Calculated properties

HSE06-D3(BJ) on r2SCAN+rVV10 geometries run on bilayer of one GaSe-type AlSe layer on one polar α-In2Se3-type Ga2Se3 layer, 1×1 AlSe cells on 1×1 polar-layer cells, polar layer strained, dipole toward the GaSe-type overlayer on its fourfold side (remark: not checked against measurements) finished: V(top vacuum) − V(bottom vacuum) = 1.366 V
rev-vdW-DF2 run on heterobilayer with PtSe2 on top of polar CuBiP2S6, cells: √3×√3 on 1×1, rotation: 30°, strained to fit: polar layer, its dipole: toward PtSe2, its contact side: with Cu (remark: not checked against measurements) finished: V(top vacuum) − V(bottom vacuum) = 0.307 V